First-principles data

tetragonal VNO5 (No. 129) | PBEsol+U+D3(BJ)-ATM | static dielectric constant: 26.7
2H-YCuO2 (P63/mmc), +1.6% uniaxial strain along [0001] | r2SCAN | static dielectric constant: 10.4
orthorhombic gallium vanadate (No. 63) | r2SCAN | static dielectric constant: 10.4
Rb2AuI (R-3m) | PBEsol | static dielectric constant: 5.9
monoclinic BaCF (No. 12) | PBEsol | static dielectric constant: 9.0
Ag2SI4 (I4/m) | r2SCAN+D3(BJ)-ATM | static dielectric constant: 17.8
trigonal Rb2LaScS4 (No. 164) | PBEsol | static dielectric constant: 15.6
monoclinic Sc2SiGeO7 (No. 8), -2.25% biaxial strain parallel to (001), zero out-of-plane strain | r2SCAN | static dielectric constant: 10.6
Li2BiSbSe4 (P2/m), on the lattice of Li2BiSbS4 | r2SCAN (remark: doubtful) | static dielectric constant: 70.4
tetragonal Hf2SnSiO8 (No. 119) | PBEsol | static dielectric constant: 38.2
CsLiO (P4/nmm) | PBEsol | static dielectric constant: 13.5
trigonal RbKPtC2 (No. 156) | PBEsol (remark: doubtful) | static dielectric constant: 14.7
trigonal Y2CF2 (No. 164) | r2SCAN | static dielectric constant: 25.2
tetragonal MgBeGe2P4 (No. 82), (001) plane strained biaxially by -1.2% | PBEsol (remark: doubtful) | static dielectric constant: 12.5
monoclinic K2ScSbTe3S (No. 6), +1.2% axial strain in the [001] direction | PBEsol | static dielectric constant: 21.7
cubic magnesium telluride (No. 216), +2% axial strain in the [001] direction | r2SCAN | static dielectric constant: 7.3; vs measured: unstrained MgTe (β, wurtzite, P63mc): static permittivity = 6.1